First-principles data

crystal; system; functional; remark; ¹⁷O quadrupole coupling constant (C_Q) [MHz]; EFG asymmetry parameter η
amorphous phase of In-Ga-Zn-O with 4:1:1 cation stoichiometry; O atom (bonded to 1 In and 3 Ga at 1.91 to 2.16 Å), pristine structure from quench run 7; r²SCAN; "such values missed their lab check; a learned potential made the glass"; -3.04; 0.57